Calculations on rhombohedral K4MnBr6 (space group R-3c, rhombohedral) with HSE06 yield a calculated widest gap near the Fermi level of 4.460 eV, a calculated gap between filled and empty levels of 4.460 eV and a largest spin moment on one atom of 4.681 μB.